Calculated properties

compound, space group, case, method, remark, result
N on O's site in amorphous InGaZnO4 (cooled at 3 K/ps), -, "at an O site originally bonded to Ga at 1.89 Å, Ga at 1.89 Å, Ga at 1.92 Å, Fermi level at the conduction band minimum, against ½N2 and ½O2", DFT-HSE06, "a learned potential made the glass; not checked against measurements, and a related check on crystals missed; one site in one model; includes a lasting rearrangement of the glass", formation energy (charge +1) 5.08 eV
R3m InGaZnO4 with 11.1% of the In atoms replaced by Zr (1.4×10²¹ cm⁻³), -, "Ga and Zn ordered into separate layers, periodic impurities in the neutral charge state, lattice vectors from r2SCAN before doping, SOC off", TASK on r²SCAN geometries, not checked against measurements, "band velocity relative to the undoped band's (corrected for the array's band folding, at the Fermi surface) 0.97; spectral weight kept by the unfolded band (at the Fermi surface) 95 %; share of the band on Zr (at the Fermi surface) 1.4 %; share of the band on the replaced atom before doping (at the Fermi surface) 2.8 %"
uncoated Cu2O(111) substrate, -, "ordered monolayer of the carboxylic acid C5H10O2 (R-COOH → RCOO* + H*, R = butyl, H* on a surface anion)", optB88-vdW on rev-vdW-DF2 geometries, "not checked against measurements; a non-stoichiometric surface may be more stable; a small difference, which magnifies errors; at one density or more, not every molecule is bonded to the surface; at one density or more, protons moved, so the layer isn't quite the equation's product; at one density or more, includes a rearrangement of the surface", "reaction energy per added molecule (on going from 3.23 to 4.84 per nm², negative if favourable) -1.3 eV"
bare Mo(110) compared with AlN(0001) terminated on its top Al atoms by NH2 (three sites in four) and NH3 (one site in four), -, "initial uptake of MoCl5 after the inhibitor aniline (100 Pa; a layer with a one-molecule gap in each cell wherever it stays), precursor supplied at 10 Pa", transition-state theory on rev-vdW-DF2//r²SCAN+rVV10 (no better than guessing on published processes), "this method missed its lab check on sticking probabilities; first steps on ideal surfaces, not a film's selectivity; this approach missed its lab check on selectivity; uptake on AlN may be too low; uptake on Mo(110) may be too high", log10 of the uptake rate on Mo(110) over that on AlN (250 °C) 4.6; log10 of the uptake rate on Mo(110) over that on AlN (400 °C) 4.7; log10 of the uptake rate on Mo(110) over that on AlN (550 °C) 4.7
m-HfO2, -, "carbon substituting for oxygen (CO), on O bonded to 4 Hf at 2.20 Å on average, magnetization 0 μB per cell at charge 0 and 1 μB per cell at charge -1", DFT-r2SCAN, one charge is never the lowest (negative U); the spin is unsure; a lower electronic state was found; such energies were too low in their lab check, vertical photoionization energy (electron release from charge -1) 4.34 eV
α-quartz SiO2, -, "iridium substituting for silicon (IrSi), charge 0, spin 3/2, about C1 symmetry, nucleus: Si with 4 O at 1.61 to 1.62 Å, 3.18 Å from the atom with the most spin", DFT-HSE06, the isotropic part lacks core polarization, principal ²⁹Si hyperfine value (smallest in size) -1.87 MHz; principal ²⁹Si hyperfine value (middle in size) -2.26 MHz; principal ²⁹Si hyperfine value (largest in size) -4.37 MHz
hafnon (HfSiO4), -, "silicon-site vacancy (VSi), charge 0, spin 1, about C1 symmetry, nucleus: Hf with 8 O at 2.01 to 2.39 Å, 3.32 Å from the atom with the most spin", DFT-HSE06, "a lower, rearranged state exists; the state is in doubt; the isotropic part lacks core polarization", principal ¹⁷⁷Hf hyperfine value (smallest in size) 3.82 MHz; principal ¹⁷⁷Hf hyperfine value (middle in size) 3.97 MHz; principal ¹⁷⁷Hf hyperfine value (largest in size) 8.24 MHz
a random wurtzite Al0.917B0.083N alloy, -, -, DFT-r2SCAN, -, mean Bader charge of Al 2.50 e; mean Bader charge of B 2.18 e; mean Bader charge of N -2.47 e
Si vacancy near the interface of HfO2/SiO2 on Si0.75Ge0.25(001) strained to Si, -, "7.3 Å into the Si0.75Ge0.25 from interface 1, the upper (001) face of Si0.75Ge0.25 against SiO2, at a site bonded to 2 Ge + 2 Si", DFT-r2SCAN, one site in one model; a metastable level in HSE06; not converged with the cell's size; the same calculation in HSE06 missed its lab check, transition level above valence band of Si0.75Ge0.25 (0/-1) 0.18 eV; transition level above valence band of Si0.75Ge0.25 (-1/-2) 0.52 eV
a free-standing (011) film of 8 cation layers cut from polar orthorhombic (Pca21) ZrO2, -, "polar axis c, at -3% biaxial strain, bare, faces named by its polarization as cut", one-shot HSE06 on r²SCAN+rVV10 orbitals and geometries, "not checked against measurements; the film left that phase as it relaxed, and what it became depends on the search; the k-mesh can miss a band edge", ionisation energy (polarization's positive face) 6.71 eV; ionisation energy (polarization's negative face) 6.69 eV; electron affinity (polarization's positive face) 1.65 eV; electron affinity (polarization's negative face) 1.63 eV; computed band gap (counting any surface states) 5.06 eV
Al(Me-amd) adsorbed on Al/Co-terminated CoAl(110), -, "Me-amd: N,N'-dimethylacetamidinate", RPBE//rev-vdW-DF2, the same calculation in rev-vdW-DF2 missed its lab check, "formation energy (against Al(s), CH4(g), NH3(g) and H2(g)) 3.19 eV"
N2 interstitial in amorphous In-Zn oxide with a cation ratio of In:Zn = 1:2, -, "site: beside a void, form at q = 0: N2 molecule, metal bonds: none on either N, E_C − E_F = 0 eV, reference: N2(g)", DFT-r2SCAN, a learned potential made the glass; not checked against measurements; without dispersion; one site in one model, formation energy (charge 0) 0.73 eV
AlN, "P63mc, No. 186", "ordered alloy formed by replacing 1 out of every 4 Al atoms with Sc, wurtzite, charge-neutral Al3ScN4 supercell, space group P3m1, Sc occupying entire (0001) planes, uniaxial tension along [0001], other stress components relaxed", DFT-PBEsol, -, true tensile stress (at 1% tensile strain) 2.29 GPa; true tensile stress (at 2.5% tensile strain) 6.04 GPa; true tensile stress (at 5% tensile strain) 12.7 GPa; true tensile stress (at 7.5% tensile strain) 19.4 GPa; true tensile stress (at 10% tensile strain) 25.6 GPa; true tensile stress (at 12.5% tensile strain) 30.6 GPa
"amorphous multicomponent oxide with In, Ga and Zn cations in a mole ratio of 1:3:2", -, "O atom (neighbours Ga at 1.84 Å (which has 4 O), Zn at 1.88 Å (4 O), Ga at 1.91 Å (5 O); 3.22 Å from the defect) at interstitial H (charge -1; as H on metal; nearest metals Zn at 1.9 Å, In at 1.9 Å, Ga at 2.6 Å, In at 2.8 Å and Zn at 2.8 Å)", HSE06 ΔSCF on r²SCAN geometries, "not checked against measurements; a learned potential made the glass; usually not the lowest form at this charge; includes a lasting rearrangement of the glass; without the cell's charged background, about 0.2 eV higher per unit of positive charge", core-level O 1s binding-energy shift (relative to its element's mean in the defect-free film) 0.25 eV
rhenium cluster (n = 5) on a monolayer WSe2 support, -, "most stable configuration found, no reaction with the surface", rev-vdW-DF2, the same calculation in r2SCAN+rVV10 missed its lab check, energy per atom relative to the bulk metal 3.57 eV; binding energy per atom against free atoms (positive if bound) 4.51 eV
PtAl2, Fm-3m, "C migration by the interstitial mechanism, under 1 bar each of CH4 and H2, as if the solution stayed dilute and no compound formed", RPBE + harmonic transition-state theory on rescaled r²SCAN geometries and vibrations, "not checked against measurements; a lower, broken-up form of the interstitial isn't counted", log10 of the permeability in atoms/(m s) (100 °C) -33.8; log10 of the permeability in atoms/(m s) (400 °C) -6.3; log10 of the permeability in atoms/(m s) (800 °C) 6.7
NiSi, "Pnma, No. 62", "free-standing [010] NW (diameter 0.6 nm), longitudinal transport at 300 K, one 8-atom Ni4Si4 unit per period", PBEsol on rescaled r²SCAN geometries, not checked against measurements, ballistic conductance (Fermi level shifted by -0.2 eV) 1.94 G₀; ballistic conductance (Fermi level shifted by -0.1 eV) 2.76 G₀; ballistic conductance (Fermi level shifted by +0.1 eV) 4.69 G₀; ballistic conductance (Fermi level shifted by +0.2 eV) 2.86 G₀
L11 PtCu, -, "monocrystalline with (10-11) top facet, current flow along [-12-10], zero surface specularity", r²SCAN + a Boltzmann size-effect model, not checked against measurements; its bulk resistivity comes from a calculation that missed its lab check, square-wire resistivity at 295 K (5 nm wide) 9.96 μΩ cm; square-wire resistivity at 295 K (10 nm wide) 6.87 μΩ cm; square-wire resistivity at 295 K (20 nm wide) 5.11 μΩ cm
GaN, -, "arsenic substituting for gallium (AsGa), charge +2, defect conc. 1E20 cm-3, w/o free-carrier scattering", r²SCAN + T-matrix and Boltzmann transport, this method missed its lab check on dopants that give free carriers; the defect's scattering is probably a little low, mean phonon-defect scattering rate (1 THz) 0.0073 ns⁻¹; mean phonon-defect scattering rate (1.5 THz) 0.042 ns⁻¹; mean phonon-defect scattering rate (2 THz) 0.15 ns⁻¹; mean phonon-defect scattering rate (3 THz) 1.2 ns⁻¹; mean phonon-defect scattering rate (4 THz) 7.1 ns⁻¹; mean phonon-defect scattering rate (6 THz) 34 ns⁻¹
TiN(111) with a full monolayer of O at the next-layer N lattice sites and 1/3 ML H bonded to O, -, "reaction O-H* + Ru(EtCp)2 → O-Ru(EtCp)* + EtCpH (Ru(EtCp)2 = bis(ethylcyclopentadienyl)ruthenium), A = 0.93 nm² per cell", RPBE//r²SCAN+rVV10, not checked against measurements, reaction energy (from the separated reactants to the adsorbed products) 2.53 eV; reaction energy (from the separated reactants to the separated products) 1.60 eV; desorption energy of the gaseous product -0.93 eV
aqueous cleavage of the Si-O bond of Si(OH)3-OSO2OH (a cluster model of SiO2 in sulfuric acid) by OH⁻, -, "plus 3 explicit H2O, etchant conc. 1 M, proceeding associatively", LC-ωPBE-D3(BJ)/SMD//B3LYP-D4, this method missed its lab check, "Gibbs energy of the reactant complex relative to the separated reactants (25 °C) -134.1 kJ/mol; Gibbs energy of the first transition state relative to the separated reactants (Si-O forms, 25 °C) -94.5 kJ/mol; Gibbs energy of the intermediate relative to the separated reactants (adduct, 25 °C) -107.1 kJ/mol; Gibbs energy of the second transition state relative to the separated reactants (Si-O breaks and 2 H transfers, 25 °C) -97.6 kJ/mol; Gibbs energy of the product complex relative to the separated reactants (25 °C) -140.6 kJ/mol"
Co, "P63/mmc, No. 194", "free-standing [0001] NW (diameter 1.05 nm), 33 atoms per unit cell", r²SCAN on rescaled PBEsol geometries, not checked against measurements, excess energy over the bulk crystal (0 K) 0.651 eV/atom; excess energy per nominal surface area (0 K) 2.59 J/m²
the reaction SiHI2* → SiHI* + I* on Si-terminated TiSi(210) (axes b < c < a), -, -, r²SCAN+rVV10//rev-vdW-DF2, not checked against measurements; a bond is so stretched that an adsorbate may be little more than its pieces, reaction energy (each species adsorbed separately) -0.10 eV
gaseous PO(OMe), -, name: methoxooxophosphorus, binary-encounter-Bethe (BEB) theory on Hartree-Fock orbitals with an ωB97M-V threshold, not checked against measurements, "electron-impact ionization rate coefficient (Maxwellian electrons, kT = 2 eV) 9.1e-17 m³/s; electron-impact ionization rate coefficient (Maxwellian electrons, kT = 3 eV) 9.3e-16 m³/s; electron-impact ionization rate coefficient (Maxwellian electrons, kT = 5 eV) 7.4e-15 m³/s; electron-impact ionization rate coefficient (Maxwellian electrons, kT = 10 eV) 4.6e-14 m³/s"